First-principles data

Within r²SCAN, the Ta-O pair (Ta on Nb's site and interstitial O) in cubic niobium (No. 229) (separated by 2.04 Å, 4 host atoms adjacent to both, 5 Nb around O, 108-site supercell) is found to have a minimum O-Nb distance of 2.06 Å.